DFT results

compound; space group; case; method; result; expt.
SrThN2; R-3m; -; DFT (r2SCAN); r2SCAN electronic dielectric constant 6.92; -
KZn2Bi2; I4/mmm; -; r2SCAN+rVV10; net spin moment 0.00 μ_B/atom; -
GaTeBr; Pnnm; -; hybrid DFT (HSE06); theoretical electronic band gap 2.93 eV; -
Co3NiN; Pm-3m; -; DFT (r2SCAN); V/N 10.1 A^3/atom; -
Nb2NS2; P-3m1; -; r2SCAN, from the Fermi surface; average plasma frequency ωp 3.91 eV; -
ordered Hf0.5Ti0.5; P-6m2; -; DFT (r2SCAN); formation energy 0.06 eV per atom; -
calcite-type CrBO3; -; -; r2SCAN+U+rVV10; electron effective mass 2.31 m0; -
Li5Rh2; P4/mbm; -; r2SCAN+rVV10; V/N 14.8 A^3/atom; -
LiBePdBr5; Pm; -; r2SCAN+rVV10; "density 3.85 g cm⁻³; formation energy with respect to competing phases 74 meV/atom; atomization energy per atom 3.11 eV per atom"; -
K2HfF6; P-3; -; r2SCAN+rVV10; "density 4.51 g cm⁻³; formation energy with respect to competing phases 34 meV/atom; atomization energy per atom 5.26 eV per atom"; K2HfF6 (C2/c): density 4.76 g/cm³
BeNiF6; R-3; -; DFT (r2SCAN); harmonic vibrational heat capacity per unit volume at 298 K calculated with r2SCAN 3.46 MJ/(m³·K); -
RbLuO2; I-42d; -; DFT (r2SCAN); static k value 7.5; -
2H-MoSe2; -; -; r2SCAN+D4; "density 6.68 g cm⁻³; formation energy with respect to competing phases -238 meV/atom"; density 6.98 g/cm³ (2H)
Ti2Nb2Tc; C2/m; -; DFT-PBEsol; formation energy -0.18 eV per atom; -
Sillén-type BaBiO2Br; Cmcm; -; r2SCAN+rVV10; "density 6.71 g cm⁻³; formation energy with respect to competing phases -76 meV/atom; atomization energy per atom 4.58 eV per atom"; -
ordered Mg0.5Cd0.5O; R-3m; -; DFT (r2SCAN); "electron effective mass for density of states calculations 0.257 m0; lightest principal electron mass 0.241 m0; m*e along the heaviest axis 0.275 m0; interband spacing to the next-higher band at the electron band edge 4.78 eV; m*_DOS,h 10.628 m0; hole effective mass in the lightest direction 0.78 m0"; -
SrCa2Mg6N6; P-3m1; -; r2SCAN with independent particles and HSE06's gap, at 589 nm; "optical birefringence at λ = 589 nm (provided ħω is below the direct bandgap) 0.097; index of refraction at λ = 589 nm (if hν is below the direct bandgap) 2.33"; -
NaICl4; P4/mbm; -; DFT (r2SCAN); V/N 28.9 A^3/atom; -
ordered Ba0.5Sr0.5In2P2; P-3m1; temperature: 300; Boltzmann equation in PET-OMAD (on a structure that the potential relaxed and DFT didn't); Λ50 at 300 K (phonon BTE, MLIP) 48.8 nm; -
NaInTe2; R-3m; -; r2SCAN+rVV10; static k value 19.8; -
K2Ca(TeO3)2; R-3m; -; DFT (r2SCAN); net spin moment 0.00 μ_B/atom; -
KP; P2_12_12_1; -; r2SCAN+rVV10; "minimum principal component of κph(300 K) from the BTE at the r²SCAN level 0.87 W/(m·K); relative coherence contribution to the lattice thermal conductivity at 300 K (dispersion-corrected r2SCAN) 16 %; mean relative phonon linewidth at 300 K (dispersion-corrected r2SCAN) 3.0 %; ratio of maximum to minimum directional lattice thermal conductivity at 300 K from the Boltzmann transport equation with the r2SCAN functional 1.97; phonon mean free path at which the normalized cumulative κL reaches 0.5 (BTE with r2SCAN, T = 300 K) 7.3 nm; lattice contribution to the thermal conductivity at 300 K (directional average, single isotope per element, r2SCAN + BTE) 1.16 W/(m·K)"; -
Hf6CoBi2; P-62m; -; DFT (r2SCAN); net spin moment 0.00 μ_B/atom; -
Ca2InS2Cl3; C2/m; -; DFT (r2SCAN); formation energy -2.04 eV per atom; -